Simulation summary

formula & space group & case & functional & remark & result \\
\hline
Cd$_2$Zn$_2$Te$_3$Se & Fmm2 & - & PBE+D3 & - & calculated band gap 0.6 eV \\
CaFeP$_2$O$_7$ & P$\bar{1}$ & arsenic atom occupying a phosphorus lattice site (site 1 of 2), 1 in every 8 substituted & GGA-PBEsol & doubtful & substitution energy 4.0 eV \\